- ordered Na0.5Li0.5SnF3 (R3): MS0 formation enthalpy -2.46 eV atom⁻¹